Calculated properties

Task: estimate the rev-vdW-DF2 result for one antimony atom incorporated on the titanium sublattice of C54-type TiSi$_2$ at 4.7 Å below the silicon-terminated (111) face (axes a < b < c) (remark: this method missed its lab check on pure metals; the clean surface is partly reconstructed).
Answer: substitution energy (Sb taken from gaseous SbH3 minus 3/2 H2, Ti returned to solid Ti) 3.53 eV